{"formula": "galena (PbS)", "sg": "Fm-3m, no. 225", "case": "(001)-oriented surface, 17.7 Å film", "xc": "DFT-PBE", "electron affinity [eV]": 3.3, "experiment": "PbS (Fm-3m): electron affinity = 4.6 eV (300 K)"}
{"formula": "Pd5CdAs", "sg": "P4/mmm", "case": "Zn substituting for Pd (12-fold site), 5% Zn", "xc": "DFT-r2SCAN", "density of states within about 0.4 eV of the Fermi level [states/eV per atom]": 0.277}
{"formula": "RuC2", "sg": "Pmmn", "case": "neutral C vacancy, 24-atom cell", "xc": "DFT-r2SCAN", "density of states within about 0.4 eV of the Fermi level [states/eV per atom]": 0.464}
{"formula": "HfMoN2", "sg": "P-6m2", "xc": "r2SCAN+SOC", "density of states within about 0.4 eV of the Fermi level [states/eV per atom]": 0.242}
{"formula": "PbO", "sg": "Pmn21, no. 31", "case": "ultrathin sheet, 2 layers", "xc": "DFT (LDA)", "remark": "doubtful", "mean electron effective mass [m_e]": 0.29}
{"formula": "MgZn2S3", "sg": "Cm, no. 8", "case": "(010)-oriented surface, 5.7 Å film", "xc": "HSE06@PBE", "electron affinity [eV]": 2.8}
{"formula": "FeCoSi4", "sg": "R-3m, no. 166", "case": "Zn-for-Fe substitution, 1 in 4", "xc": "DFT-PBE", "density of states within about 0.4 eV of the Fermi level [states/eV per atom]": 0.439}
{"formula": "WGeSi", "sg": "I4mm, no. 107", "case": "neutral H interstitial, 27-atom cell, from the pure elements", "xc": "DFT (LDA)", "remark": "doubtful: it includes the strain energy of another functional's geometry", "formation energy [eV]": 0.9}
{"formula": "SrZrO2", "sg": "R3m", "case": "(11-20) surface, 7.3 Å film", "xc": "DFT-r2SCAN", "electron affinity [eV]": 2.5}
{"formula": "ZnCdNi4O8", "sg": "F-43m", "xc": "DFT-r2SCAN", "remark": "doubtful: it includes the strain energy of another functional's geometry", "formation energy [eV/atom]": -1.2}
{"formula": "Hf5Zr2N7", "sg": "R-3m", "xc": "DFT-PBE", "lattice constant a [Å]": 3.218, "lattice constant c [Å]": 55.44}
{"formula": "B6P", "sg": "R-3m, no. 166", "xc": "DFT (LDA)", "volume [Å³/atom]": 8}
{"formula": "herzenbergite (SnS)", "case": "(110)-oriented surface, 5.7 Å film", "xc": "DFT-PBE", "ionization energy [eV]": 5.3, "experiment": "SnS (Pnma): ionisation energy = 4.71 eV (single crystal, 300 K, XPS)"}
{"formula": "AgBiS", "sg": "Pnma", "case": "(010) surface, 6.6 Å film", "xc": "DFT-PBEsol", "ionization energy [eV]": 4.9}
{"formula": "Sn4S6TeSe", "sg": "Cm, no. 8", "xc": "DFT-PBE", "formation energy [eV/atom]": -0.3}
{"formula": "Mn3Ge", "sg": "P63/mmc", "case": "(0001) surface, 8.2 Å film", "xc": "SevenNet-l3i5 (machine-learned potential)", "surface energy [J/m2]": 1.8}
{"formula": "TiSn2S3Se3", "sg": "R3, no. 146", "xc": "r2SCAN+D3(BJ)", "formation energy [eV/atom]": -0.7}
{"formula": "SnSi5", "sg": "Cm, no. 8", "xc": "DFT-PBE", "remark": "doubtful", "static dielectric constant": 15}
{"formula": "TiNbO4", "sg": "I-4m2, no. 119", "case": "(100)-oriented surface, 7.9 Å film", "xc": "DFT-PBE", "mean distance to the nearest neighbour [Å]": 1.889, "distance between the film's outermost nuclei [Å]": 6.233, "shortest distance between two atoms [Å]": 1.800}
{"formula": "NbSiC2", "sg": "P3m1, no. 156", "case": "Ga-for-Si substitution (site 2 of 2), 12.5% Ga", "xc": "DFT-PBE", "density of states within about 0.4 eV of the Fermi level [states/eV per atom]": 0.227}
{"formula": "Ti5C2N3", "sg": "Immm, no. 71", "case": "(010)-oriented surface, 6.4 Å film", "xc": "MACE-MPA-0 (machine-learned potential)", "surface energy [J/m2]": 1.8}
{"formula": "Hf3Se5S", "sg": "P31m, no. 157", "xc": "PBE0@PBE", "calculated band gap [eV]": 2.0}
{"formula": "BaSrHf2O6", "sg": "P4/mmm, no. 123", "xc": "HSE06@PBE", "calculated band gap [eV]": 5.4}
{"formula": "B2 ScRu", "sg": "Pm-3m, no. 221", "xc": "DFT-PBE", "density of states within about 0.2 eV of the Fermi level [states/eV per atom]": 0.961, "mean Fermi velocity [10⁵ m/s]": 4.991}
{"formula": "ordered In0.5Al0.5Sb", "sg": "P-4m2, no. 115", "xc": "DFT-PBE", "shear modulus (Hill average) [GPa]": 24.17, "Young's modulus (Hill average) [GPa]": 61.26, "elastic constant C11 [GPa]": 80.99, "elastic constant C12 [GPa]": 18.70, "elastic constant C13 [GPa]": 32.57, "elastic constant C33 [GPa]": 65.37}
{"formula": "In4GaAlN6", "sg": "P3m1, no. 156", "case": "neutral In-site vacancy (site 3 of 4), 36-atom cell", "xc": "DFT (LDA)", "remark": "doubtful: the moment doesn't fit the electron count, so bands are partly filled on this k-mesh", "net spin moment of the cell [μB]": 2.75, "largest spin moment on one atom [μB]": 0.439}
{"formula": "PtIn2", "case": "(111) film, about 15 Å thick, with Al for the outermost In", "xc": "DFT-PBEsol", "work function [eV]": 4.3}
{"formula": "GeSc2Se2Te2", "sg": "R3m, no. 160", "case": "neutral Sc-site vacancy (next to 3 Se and 3 Te), 28-atom cell", "xc": "rVV10", "mean outward shift of the defect site's first shell of neighbours [Å]": 0.008, "largest shift of a host atom [Å]": 0.594}
{"formula": "3R-MoSe2", "sg": "R3m, no. 160", "case": "ultrathin sheet, 2 layers", "xc": "DFT (LDA)", "cleavage energy [J/m2]": 0.2}
{"formula": "WSSe", "sg": "R3m, no. 160", "case": "ultrathin sheet, 2 layers", "xc": "PBE+D3(BJ)", "mean distance to the nearest neighbour [Å]": 2.454, "height between the outermost atoms [Å]": 9.476, "mean spacing of the layers [Å]": 6.214}
{"formula": "SnMgO2", "sg": "P21/m, no. 11", "xc": "DFT (LDA)", "calculated smallest direct gap [eV]": 2.331}
{"formula": "α-Bi2SeO5", "sg": "Aem2", "case": "neutral O interstitial, 32-atom cell", "xc": "HSE06@PBE", "calculated widest gap near the Fermi level [eV]": 4.066, "calculated gap between filled and empty levels [eV]": 4.066}